Computed values

r2SCAN+rVV10 run on dicobalt hexacarbonyl tert-butylacetylene adsorbed on Ru(0001), with a quarter layer of O in hcp hollows (2×2), coverage 0.57 per nm², intact (remark: partly dissociated, with a bond stretched by over 18%; at best metastable, as a reacted form is lower in r2SCAN+rVV10; a bond of the surface opens) finished: net QTAIM charge of the adsorbate = -0.86 e, adsorbate-induced work function change = -0.01 eV
r2SCAN+rVV10 run on HF adsorbed on Pt(111), with a quarter layer of O in fcc hollows (2×2), coverage 0.94 per nm², intact finished: net QTAIM charge of the adsorbate = -0.01 e, adsorbate-induced work function change = 0.13 eV
rev-vdW-DF2 run on Mo((CH3)3CN)2N adsorbed on Mo/N-terminated β-Mo2N(001) (remark: the program warned about an electronic state) finished: net atoms-in-molecules (AIM) charge of the adsorbate = -1.32 e, work function shift on adsorption at 1 adsorbate per 1.62 nm² = -0.68 eV, highest harmonic vibrational frequency of the adsorbate = 3008 cm^-1
r2SCAN+rVV10 run on HBr adsorbed on bare α-quartz SiO2(0001) with siloxane-bridge termination, coverage 0.70 per nm², intact finished: net QTAIM charge of the adsorbate = 0.00 e, change in vacuum level on adsorption = 0.24 eV